Simulation summary

With BEEF-vdW, we obtain for Ga4CN2O [I-42m, tetragonal] an atomic volume of 12 A^3/atom.

Calculations on CaMg2N2 [P-3m1, trigonal] (uniaxially strained by -2.25% along [0001]) with r²SCAN yield an atomic volume of 13 A^3/atom.

With GGA-PBEsol, we obtain for ZrIrSb [F-43m, cubic] (ε_biax = -3.6% in the (001) plane) an atomic volume of 20 A^3/atom.

With HSE, we obtain for Ag3VTe4 [P-43m] an atomic volume of 34 A^3/atom.

Calculations on Cs2Zn2SnTe4 [C2/m, monoclinic] with r2SCAN+SOC yield an atomic volume of 36 A^3/atom.

Calculations on Zr4GeSi [I422, tetragonal] with PET-MAD-S 1.6 (machine-learned potential) yield an atomic volume of 20 A^3/atom.

With GFN1-xTB (tight binding), we obtain for In3Al2P4Sb [R3m] (+3% biaxial strain in the (0001) plane) an atomic volume of 26 A^3/atom.

Calculations on CsRb2ReO4 [I-4, tetragonal] with GGA-PBEsol yield an atomic volume of 22 A^3/atom.

With EAM (force field), we obtain for FePd2Pt [P4/mmm] an atomic volume of 14 A^3/atom.

With optB88-vdW, we obtain for GaH3 [Immm] an atomic volume of 10 A^3/atom.

With GAM, we obtain for HgZnSn2Sb4 [I-4, tetragonal] an atomic volume of 37 A^3/atom.

With HSE06+D3(BJ), we obtain for ZrPtS4 [Cm] an atomic volume of 19 A^3/atom.

With rVV10, we obtain for AlSnTe3 [P-31m, trigonal] (ε_biax = +1% in the (0001) plane) an atomic volume of 34 A^3/atom.

With GGA-PBEsol, we obtain for Mg5TiSn2 [C222, orthorhombic] an atomic volume of 21 A^3/atom.

Calculations on Pd2GeSi [Pmc21] with r2SCAN+rVV10 yield an atomic volume of 15 A^3/atom.

Calculations on V3W5 [Im-3m, cubic] with r²SCAN yield an atomic volume of 15 A^3/atom.